Task: estimate the HISS result for a (110)-oriented surface of tetragonal Zr<sub>5</sub>VRu<sub>4</sub> intermetallic (P4/mmm) (film thickness 4.6 Å) (remark: not the ground state; doubtful).
Answer: theoretical VBM–CBM gap 0.00 eV

Q: What does HSE06 give for neutral hydrogen at an interstitial site (H<sub>i</sub>) in cubic sodium barium nitride Na<sub>16</sub>Ba<sub>6</sub>N (Im-3m) (46 atoms/cell)?
A: The density of electronic states g(E) within roughly 0.4 eV on either side of the Fermi level is 0.621 states/eV per atom.

Q: What does AM05 give for the (001) surface of GeSiO4 (P21/c) (7.0 Å film)?
A: The VBM depth below vacuum is 6.88 eV.

Q: What does r2SCAN+D3(BJ) give for zirconium substituting for calcium (Zr<sub>Ca</sub>) (10-fold site) in orthorhombic Ca<sub>3</sub>SiO (Imma) (site fraction 1/18) (remark: doubtful: the moment doesn't fit the electron count, so bands are partly filled on this k-mesh)?
A: The total magnetic moment per cell is 1.109 μ_B and the maximum local spin moment is 0.434 μ_B.

Task: estimate the PBEsol result for monoclinic Mg<sub>2</sub>PdAu<sub>6</sub> intermetallic (C2/m).
Answer: theoretical VBM–CBM gap 0.00 eV

Task: estimate the PBEsol result for monoclinic ordered Au<sub>2</sub>Sn<sub>0.5</sub>Si<sub>0.25</sub>Ge<sub>0.25</sub>Sb (C2/m).
Answer: density of electronic states g(E) within roughly 0.4 eV on either side of the Fermi level 0.415 states/eV per atom and highest Γ-point phonon frequency of the simulation cell 226.8 cm-1

Q: What does HSE06 give for the (111) cubic scandium tin nitride Sc<sub>6</sub>Sn<sub>2</sub>N surface (Fm-3m) (film thickness 15.4 Å)?
A: The work function is 3.84 eV.

Task: estimate the HSE06 result for a sheet of WMoSTe3 (P21/m) (2 layers).
Answer: absorptance of the freestanding film at 589 nm 15.22 % and absorptance of the freestanding film at 193 nm 24.16 %

Task: estimate the HSEsol result for CrB-type titanium monoboride.
Answer: density of electronic states g(E) within roughly 0.2 eV on either side of the Fermi level 0.350 states/eV per atom and mean Fermi velocity ⟨v<sub>F</sub>⟩ 5.525 10⁵ m/s

Q: What does rVV10 give for a 2D slab of monoclinic hafnium niobium telluride HfNb<sub>2</sub>Te<sub>6</sub> (C2/m) (2-layer)?
A: The theoretical VBM–CBM gap is 0.00 eV.

Q: What does MACE-MPA-0+D3(BJ) (machine-learned potential) give for monoclinic ordered Mg<sub>0.4</sub>Cd<sub>0.6</sub>S<sub>0.4</sub>Se<sub>0.6</sub> (Cm)?
A: The K<sub>0</sub> is 50 GPa.

Task: estimate the rev-vdW-DF2 result for a sheet of Hf2ZrS3Se3 (P31m) (1 layer) (remark: doubtful: it includes the strain energy of another functional's geometry).
Answer: enthalpy of formation -1.51 eV atom⁻¹

Task: estimate the HSE06 result for tetragonal Ba<sub>4</sub>NaAgLi<sub>2</sub>Te<sub>4</sub>F<sub>4</sub> (I-42m).
Answer: enthalpy of formation -2.39 eV atom⁻¹

Q: What does HSE06 give for the (100) surface of Au3Ag5 (I-4m2) (8.1 Å film)?
A: The work function is 4.21 eV.

Task: estimate the mBEEF result for monoclinic ordered Zr<sub>1.5</sub>Ti<sub>0.5</sub>B (Cm).
Answer: enthalpy of formation -0.43 eV atom⁻¹

Experimentally, BP (phase not stated) has a band gap of 2.1 eV (indirect, approximate).
Q: What does mBJ give for wurtzite BP (P63mc)?
A: The theoretical widest gap in the density of states around E<sub>F</sub> is 1.963 eV and the theoretical energy separation between the highest filled and lowest empty states is 1.963 eV.